Task: estimate the rev-vdW-DF2 with spin-orbit coupling result for a SnSSe (S-Sn-Se from the bottom) on PtSe2 bilayer with both layers on AbC sites (sites labeled bottom to top, uppercase for anions and lowercase for cations, strained to the same lattice parameter) (remark: not checked against measurements; rough, as the gap is nearly or fully closed).
Answer: theoretical electronic band gap 0.09 eV